tetragonal Mo$_2$Mn$_5$SiB$_2$ (space group P4/mbm)
functional: DFT-r2SCAN
DOS at the Fermi level: 0.68 per eV per atom

tetragonal HfTiZn (space group P4/mmm)
functional: DFT-r2SCAN
DOS at the Fermi level: 0.83 per eV per atom

Y5RuAg2 (space group Pbam)
functional: DFT-r2SCAN
DOS at the Fermi level: 0.81 per eV per atom

trigonal Ca$_2$MgGa$_6$ (space group P$\bar{3}$m1)
functional: DFT-r2SCAN
DOS at the Fermi level: 0.32 per eV per atom